Calculated properties

Q: What does HISS give for hydrogen interstitial near the heterointerface of an amorphous Al2O3 film on amorphous SiO2 (3.6 Å into the amorphous SiO2 from interface 2, bonded to 1 O at charge +1, bonded to 1 Si at charge -1) (remark: one site in one model; shallow levels aren't counted)?
A: The stable charge state at the a-Al2O3 VBM is 1 e and the charge state of lowest formation energy at the conduction band minimum of amorphous Al2O3 is -1 e.